Simulation summary

Task: estimate the PBE result for a Si dopant on an As site in CuPt-type Ga2AsSb (1-in-7 replacement).
Answer: mean density of states in a window of roughly ±0.4 eV centred on EF 0.134 states/eV per atom

Q: What does LDA give for a neutral W vacancy (site 1 of 2) in WMo3N2 in Pmm2 (supercell of 24 atoms)?
A: The mean density of states in a window of roughly ±0.4 eV centred on EF is 0.531 states/eV per atom.

Q: What does PBEsol give for Ti2CN in R-3m?
A: The mean density of states in a window of roughly ±0.4 eV centred on EF is 0.305 states/eV per atom.

Task: estimate the PBEsol result for TiNbB2 in Amm2 (remark: doubtful: the average over energy may be far from the value at the Fermi level itself, and can even change the other way).
Answer: mean density of states in a window of roughly ±0.4 eV centred on EF 0.418 states/eV per atom